DFT results

C15H12Cl2O2 [P-1] was studied in r²SCAN+rVV10, where its electrons per atom (filled shells, C 2p) equals 2.7, its band centre from the valence band top (filled shells, C 2p) equals -4.68 eV, its electrons per atom (filled shells, H 1s) equals 0.7, its band centre from the valence band top (filled shells, H 1s) equals -5.60 eV, its electrons per atom (filled shells, O 2p) equals 4.6 and its band centre from the valence band top (filled shells, O 2p) equals -4.67 eV.

In2CuSr [Cmcm] was studied in r2SCAN, where its reflectance (450 nm) equals 56 %, its reflectance (550 nm) equals 55 %, its reflectance (633 nm) equals 54 % and its reflectance (650 nm) equals 53 %.